We ran DFT (PBEsol) on Nb2ZrBa3O9 (P4/mmm) and found that its volume per atom is 14.0 Å3/atom.
When YF3 (Fm-3m) is calculated with DFT-LDA, the calculated energy band gap is 5.78 eV.
We ran PBE+D3(BJ) on Bi2Sb4Se2Te7 (Cm) (ε_biax = -3% in the (100) plane) and found that its distance from Sb to its farthest first-shell neighbor is 3.204 angstrom and its ε_⊥ (normal to the (100) plane) is 1.837 %.
When CoAl7 (P-6m2) is calculated with EAM (force field) (remark: doubtful: it relaxed to a cell whose proportions differ from the given one's by over 8%), the volume per atom is 16.1 Å3/atom.